First-principles data

We ran r2SCAN on an O atom (bonded to 2 Ga and 1 Zn at 1.83 to 2.09 Å) in a-InGaZnO$_{4}$ at a low density of 5.24 g/cm³ (quenched sample no. 5, free of defects) (remark: such values missed their lab check; a learned potential made the glass) and found that its electric quadrupole coupling constant C_Q of the O-17 nucleus is 4.62 MHz and its EFG asymmetry parameter η is 0.68.
When an O atom (bonded to 2 In, 1 Ga and 1 Zn; 2.70 Å from the defect) at interstitial H (charge -1; as H on metal; nearest metals In at 2.0 Å, In at 2.0 Å, In at 2.3 Å, Zn at 3.0 Å and Zn at 3.0 Å) in a-In–Ga–Zn–O with cation ratio In:Ga:Zn = 4:2:3 is calculated with LAK on r2SCAN geometries (remark: such values missed their lab check; a learned potential made the glass; usually not the lowest form at this charge; includes a lasting rearrangement of the glass), the electric quadrupole coupling constant C_Q of the O-17 nucleus is -1.89 MHz.
We ran r2SCAN on an O atom (bonded to 1 In and 3 Zn; 3.52 Å from the defect) at interstitial H (charge +1; as a hydroxyl; nearest metals Ga at 2.3 Å, Zn at 2.4 Å, Zn at 2.5 Å, Zn at 2.6 Å and In at 3.1 Å) in a-In–Ga–Zn–O with cation ratio In:Ga:Zn = 1:1:2 (remark: such values missed their lab check; a learned potential made the glass) and found that its electric quadrupole coupling constant C_Q of the O-17 nucleus is 2.32 MHz and its EFG asymmetry parameter η is 0.83.
We ran HSE06 on r2SCAN geometries on an O atom (bonded to 1 In and 2 Ga; to 3 Ga without the defect; 3.03 Å from the defect) at interstitial H (charge +1; as a hydroxyl; nearest metals Ga at 2.4 Å, In at 2.7 Å, In at 2.8 Å, Ga at 3.1 Å and Ga at 3.3 Å) in amorphous In-Ga oxide (In:Ga = 1:1) (remark: such values missed their lab check; a learned potential made the glass) and found that its electric quadrupole coupling constant C_Q of the O-17 nucleus is 3.37 MHz.
We ran r2SCAN on an O atom (bonded to 4 In at 2.16 to 2.29 Å) in a-In–Ga–Zn–O with cation ratio In:Ga:Zn = 10:1:1 (quenched sample no. 2, free of defects) (remark: such values missed their lab check; a learned potential made the glass) and found that its electric quadrupole coupling constant C_Q of the O-17 nucleus is -3.38 MHz and its EFG asymmetry parameter η is 0.70.
When an O atom (bonded to 3 In and 1 Zn; 3.08 Å from the defect) at an O vacancy (charge 0; the missing O was bonded to 3 In and 1 Zn; nearest metals Zn at 1.7 Å, In at 1.8 Å, In at 2.2 Å, In at 2.6 Å and Zn at 3.5 Å) in amorphous In-Ga-Zn oxide (In:Ga:Zn = 2:1:1) is calculated with HSE06 on r2SCAN geometries (remark: such values missed their lab check; a learned potential made the glass), the electric quadrupole coupling constant C_Q of the O-17 nucleus is 1.69 MHz.
We ran LAK on r2SCAN geometries on an O atom (bonded to 2 In and 2 Zn at 1.94 to 2.37 Å) in amorphous In-Ga-Zn oxide (In:Ga:Zn = 5:1:3) (defect-free, quenched sample 4) (remark: such values missed their lab check; a learned potential made the glass) and found that its electric quadrupole coupling constant C_Q of the O-17 nucleus is 2.29 MHz.
We ran HSE06 on r2SCAN geometries on an O atom (bonded to 2 In and 2 Zn; 2.69 Å from the defect) at interstitial H (charge -1; as a hydroxyl; nearest metals In at 2.3 Å, Zn at 2.4 Å, Zn at 2.6 Å, In at 2.7 Å and Zn at 2.7 Å) in amorphous In-Zn oxide (In:Zn = 1:3) (remark: such values missed their lab check; a learned potential made the glass; it may ionize in a larger cell; metals trap two of the electrons, and in HSE06 such forms are almost never as stable as charge +1) and found that its electric quadrupole coupling constant C_Q of the O-17 nucleus is 2.65 MHz.
When an O atom (bonded to 2 In and 2 Zn at 1.89 to 2.64 Å) in amorphous In-Ga-Zn oxide (In:Ga:Zn = 3:1:2) (defect-free, quenched sample 7) is calculated with r2SCAN with semicore states (remark: such values missed their lab check; a learned potential made the glass; the sign means little, as η is near 1), the electric quadrupole coupling constant C_Q of the O-17 nucleus is 1.40 MHz.
When an O atom (bonded to 3 In and 1 Zn; 3.03 Å from the defect) at an O vacancy (charge 0; the missing O was bonded to 2 Ga and 1 Zn; nearest metals Ga at 1.4 Å, Ga at 1.7 Å, Zn at 2.0 Å, Zn at 3.0 Å and In at 3.2 Å) in a-In–Ga–Zn–O with cation ratio In:Ga:Zn = 2:1:2 is calculated with r2SCAN (remark: such values missed their lab check; a learned potential made the glass), the electric quadrupole coupling constant C_Q of the O-17 nucleus is 3.55 MHz and the EFG asymmetry parameter η is 0.36.
We ran r2SCAN on an O atom (bonded to 2 In, 1 Ga and 1 Zn at 1.87 to 2.36 Å) in amorphous In-Ga-Zn oxide (In:Ga:Zn = 1:3:2) (defect-free, quenched sample 5) (remark: such values missed their lab check; a learned potential made the glass) and found that its electric quadrupole coupling constant C_Q of the O-17 nucleus is -2.84 MHz and its EFG asymmetry parameter η is 0.68.
We ran r2SCAN on an O atom (bonded to 2 In, 1 Ga and 1 Zn; 2.66 Å from the defect) at interstitial H (charge -1; as a hydroxyl; nearest metals Ga at 2.3 Å, Ga at 2.8 Å, In at 2.9 Å, Zn at 2.9 Å and In at 3.3 Å) in a-In–Ga–Zn–O with cation ratio In:Ga:Zn = 2:2:1 (remark: such values missed their lab check; a learned potential made the glass; metals trap two of the electrons, and in HSE06 such forms are almost never as stable as charge +1; includes a lasting rearrangement of the glass) and found that its electric quadrupole coupling constant C_Q of the O-17 nucleus is 3.14 MHz and its EFG asymmetry parameter η is 0.71.
When an O atom (bonded to 2 In and 2 Zn; 3.99 Å from the defect) at an O vacancy holding one H (charge +1; as H on metal; the missing O was bonded to 2 In, 1 Ga and 1 Zn; nearest metals In at 2.1 Å, In at 2.3 Å, Ga at 2.3 Å, Zn at 3.0 Å and Zn at 3.4 Å) in a-In–Ga–Zn–O with cation ratio In:Ga:Zn = 2:1:3 is calculated with LAK on r2SCAN geometries (remark: such values missed their lab check; a learned potential made the glass), the electric quadrupole coupling constant C_Q of the O-17 nucleus is 3.06 MHz.
We ran HSE06 on r2SCAN geometries on an O atom (bonded to 3 Ga at 1.86 to 1.92 Å) (the highest in coupling of 3 such) in amorphous gallium zinc oxide with an atomic Ga:Zn ratio of 5:1 (quenched sample no. 2, free of defects) (remark: such values missed their lab check; a learned potential made the glass) and found that its electric quadrupole coupling constant C_Q of the O-17 nucleus is 6.35 MHz.
When an O atom (bonded to 4 In; 3.11 Å from the defect) at interstitial H (charge +1; as a hydroxyl; nearest metals In at 2.4 Å, In at 2.6 Å, In at 2.7 Å, Zn at 2.7 Å and In at 3.1 Å) in a-In–Ga–Zn–O with cation ratio In:Ga:Zn = 4:1:1 is calculated with HSE06 on r2SCAN geometries (remark: such values missed their lab check; a learned potential made the glass; the sign means little, as η is near 1), the electric quadrupole coupling constant C_Q of the O-17 nucleus is 2.82 MHz.
We ran HSE06 on r2SCAN geometries on an O atom (bonded to 3 In and 1 Zn; 3.11 Å from the defect) at an O vacancy (charge +2; the missing O was bonded to 3 In and 1 Zn; nearest metals Zn at 1.9 Å, In at 2.3 Å, In at 2.6 Å, In at 2.7 Å and In at 3.2 Å) in amorphous indium zinc oxide with an atomic In:Zn ratio of 2:1 (remark: such values missed their lab check; a learned potential made the glass) and found that its electric quadrupole coupling constant C_Q of the O-17 nucleus is -2.53 MHz.